Ag1 Cl2 Cu1 (P3m1, #156), +2.4% biaxial strain in the (0001) plane | AM05 (remark: without LO-TO splitting) | ω_max(Γ): 237 cm⁻¹
AlP (F-43m), on the lattice of AlAs | DFT (r2SCAN) (remark: without LO-TO splitting) | ω_max(Γ): 385 cm⁻¹; vs experiment: unstrained AlP (zincblende, F-43m): zone-centre TO phonon 54.5 meV